At the r2SCAN+rVV10 level, a free-standing (001) film of 6 cation layers cut from monoclinic (P21/c) HfO2 (2×1 cell, bare, doped with 1 Ce for Hf per 53 Å² cell, dopants in the outermost cation layer) (remark: this method missed its lab check) shows a Ce dopant segregation energy referenced to the mid-film position, negative for favorable segregation of -1.396 eV per Ce.